First-principles data

compound, system, functional, remark, mean static electronic polarisability [Å³]
gaseous NbCl5(SMe2), name: pentachloro(dimethyl sulfide)niobium, ωB97M-V without VV10//ωB97X-D3(BJ), not checked against measurements, 25.1
gaseous YEt2(NH2), name: amidodiethylyttrium, ωB97M-V without VV10//ωB97X-D3(BJ), not checked against measurements, 15.5
gaseous ScCl2(OtBu), name: (tert-butoxo)dichloroscandium, ωB97M-V without VV10//ωB97X-D3(BJ), not checked against measurements, 17.4
gaseous Mg(EtCp)(OH), name: (ethylcyclopentadienyl)(hydroxo)magnesium, ωB97M-V without VV10//ωB97X-D3(BJ), not checked against measurements, 15.1
gaseous RuH(iPr-amd)(CO)2, "name: dicarbonyl(N,N'-diisopropylacetamidinato)hydridoruthenium", ωB97M-V without VV10//ωB97X-D3(BJ), not checked against measurements, 26.9